Computed values

## EuSrHfZrO6 in F-43m, at 4 GPa
r²SCAN results
highest spin moment of any atom: 6.591 Bohr magnetons